First-principles data

C segregated at the Σ9 (114)[1-10] symmetric tilt grain boundary in bcc Mo (most compressed Mo substitutional site, solute coverage 1/0.84 nm⁻²) was studied in r2SCAN (remark: this method missed its lab check; the solute relaxes over 1 Å off that site), where its segregation energy from an interstitial site in bulk Mo (negative if bound) equals -1.29 eV.
Within RPBE, H at the Mo(110)/TiN(111) coincidence interface with N-terminated TiN (area per solute 0.98 nm², supercell with 14:13 surface cells, rotation angle 0.8°, in-plane strains in TiN of 0.2% and -2.7%) (remark: not checked against measurements; an idealized interface, with no sites tried inside the TiN) is found to have a segregation energy from an interstitial site in bulk Mo (negative if bound) (most stable site) of -0.69 eV.